DFT results

| formula | system | functional | remark | result |
|---|---|---|---|---|
| bare TiN(100) | C atom (in C2H6N; bonded to 3 H and N; C-N 1.45 Å) of the adsorbed product of the step Hf(NMe2)3* → Hf(NMe2)2* + NMe2* (earlier: Hf(NMe2)4 dissociates at its bond to NMe2), coverage 0.86 per nm² | r2SCAN ΔSCF on r2SCAN+rVV10 geometries | not checked against measurements; the program warned about the relaxation's electronic state; the product may have lower forms | initial-state part of the C 1s shift (relative to C bonded to 3 H and N in gaseous Hf(NMe2)4, a mean over 8 such atoms, after adding the adsorbate-free surface's work function) -0.80 eV |
| pristine Cu2O(111) | C atom (in C2H5; bonded to 2 H and C, and to O of the surface) of reacted AlEt3 (split into C4H10Al (on Cu and O) and C2H5O (with O from the slab, with no bond to the surface)), coverage 0.81 per nm² | r2SCAN ΔSCF on r2SCAN+rVV10 geometries | not checked against measurements; another termination may be more stable; the surface is metastable, as it has a lower form; other products may be lower | initial-state part of the C 1s shift (relative to C bonded to 2 H, C and Al in gaseous AlEt3) 3.41 eV |
| distorted cubic TaN(100) without adsorbates | C atom (bonded to 3 H and Al) of intact adsorbed AlMe2Cl, coverage 0.65 per nm² | r2SCAN ΔSCF on r2SCAN+rVV10 geometries | not checked against measurements; the thin slab distorts; the surface is metastable, as it has a lower form; the slab is probably too thin, so it may be 0.4 eV off | initial-state part of the C 1s shift (relative to C bonded to 3 H and Al in gaseous AlMe2Cl, after adding the adsorbate-free surface's work function) -0.45 eV |
| aminated (001) surface of monoclinic HfO2 with 3.8 bridging NH2 and 3.8 bridging OH groups per nm² | C atom (in C5HF6O2; bonded to 3 F and C; one of 2 alike) of reacted hexafluoroacetylacetone (enol) (split into C5HF6O2 (on Hf) and H (on O)), coverage 0.95 per nm² | r2SCAN ΔSCF on r2SCAN+rVV10 geometries | not checked against measurements; the surface is metastable, as it has a lower form; other products may be lower | initial-state part of the C 1s shift (relative to C bonded to 3 F and C in gaseous Hhfac, a mean over 2 such atoms) -1.17 eV |
| hydroxylated α-Al2O3(1-102), with 4.1 terminal OH and 4.1 bridging OH per nm² | C atom (in C3H9Si; bonded to 3 H and Si; one of 3 alike) of the adsorbed product of the step O-H* + SiMe3(NMe2) → O-SiMe3* + HNMe2, coverage 0.82 per nm² | r2SCAN ΔSCF on r2SCAN+rVV10 geometries | not checked against measurements; the product may have lower forms | initial-state part of the C 1s shift (relative to C bonded to 3 H and Si in gaseous SiMe3(NMe2)) -0.20 eV |
| clean Cu(111) surface | C atom (bonded to O and 3 C; one of 4 alike) of intact adsorbed Hf(OtBu)4, coverage 0.67 per nm² | r2SCAN ΔSCF on r2SCAN+rVV10 geometries | not checked against measurements | initial-state part of the C 1s shift (relative to C bonded to O and 3 C in gaseous Hf(OtBu)4, after adding the adsorbate-free surface's work function) 1.18 eV |
| (101)-oriented α-cristobalite SiO2 with a single-silanol surface concentration of 4.9 × 10¹⁴ cm⁻² | C atom (in C6H18ClInSbSi2; bonded to 3 H and Si; one of 6 alike) of the adsorbed product of the step O-InCl2* + Sb(SiMe3)3 → O-InCl(Sb(SiMe3)2)* + SiMe3Cl (earlier: InCl3 monomer binds at O-H and loses Cl as HCl), coverage 0.61 per nm² | r2SCAN ΔSCF on r2SCAN+rVV10 geometries | not checked against measurements; the product may have lower forms | initial-state part of the C 1s shift (relative to C bonded to 3 H and Si in gaseous Sb(SiMe3)3) 0.71 eV |
| beta-Si3N4 (10-10) (clean surface) | C atom (in C6H6N; bonded to H and 2 C, and to Si of the surface) of reacted aniline (split into C6H6N (on Si) and H (on N)), coverage 0.76 per nm² | r2SCAN ΔSCF on r2SCAN+rVV10 geometries | not checked against measurements; other products may be lower | initial-state part of the C 1s shift (relative to C bonded to H and 2 C in gaseous aniline, C-C 1.39 to 1.40 Å) 2.77 eV |
| GaN(10-10) fully covered with Ga-NH2 and N-H groups (one NH2 per top Ga, one H per top N) | C atom (in CO; bonded to O, and to N and Ga of the surface) of reacted CO (turned into CH2NO (with NH2 from the slab, on Ga)), coverage 1.01 per nm² | r2SCAN ΔSCF on r2SCAN+rVV10 geometries | not checked against measurements; other products may be lower | initial-state part of the C 1s shift (relative to C bonded to O in gaseous CO) -0.98 eV |
| surface-hydroxylated m-ZrO2(-111) (4.5 OH_br/nm²) | C atom (bonded to H, C and 2 Co) of intact adsorbed dicobalt hexacarbonyl tert-butylacetylene, coverage 0.75 per nm² | r2SCAN ΔSCF on r2SCAN+rVV10 geometries | not checked against measurements; at best metastable, as a reacted form is lower | initial-state part of the C 1s shift (relative to C bonded to H, C and 2 Co in gaseous CCTBA) 0.08 eV |
| hydroxylated h-La2O3(0001) with 10.0 OH nm⁻² | C atom (in C4H10AlO; bonded to H, O and 2 C) of the adsorbed product of the step O-H* + AlMe2(OiPr) → O-AlMe(OiPr)* + CH4, coverage 0.83 per nm² | r2SCAN ΔSCF on r2SCAN+rVV10 geometries | not checked against measurements; one of several forms of this termination; the surface is metastable, as it has a lower form; the product may have lower forms | initial-state part of the C 1s shift (relative to C bonded to H, O and 2 C in gaseous AlMe2(OiPr)) -0.51 eV |